Computed values

crystal & case & method & average N–Si bond length (3 bonds of the defect N, 64-site supercell, single k-point) [Å] \\
\hline
silicon & N–In complex (NSi–InSi), charge state 0, C_3v symmetry & HSE06 at r2SCAN's lattice & 1.916 \\